First-principles data

Calculations on Rb₆MgBr₈ (space group Fm3̄m) with r2SCAN+rVV10 yield an electron band mass of 0.44 m_e.

With r2SCAN, we obtain for NaLiMnSe2 (space group P3m1) an electron band mass of 3.10 m_e.